{"formula": "tetragonal HfZr2TiS8", "sg": "P-4m2", "xc": "PBE", "energy of formation [eV per atom]": -1.21}
{"formula": "tetragonal Sr2SbNbO6", "sg": "P4/mmm", "xc": "PBEsol", "remark": "doubtful: it includes the strain energy of another functional's geometry", "energy of formation [eV per atom]": -2.42}
{"formula": "monoclinic YSc2N3", "sg": "C2/c", "xc": "PET-OMat-S (machine-learned potential)", "energy of formation [eV per atom]": -1.86}
{"formula": "tetragonal RuNiSi4", "sg": "P4/mmm", "xc": "LDA", "energy of formation [eV per atom]": -0.40}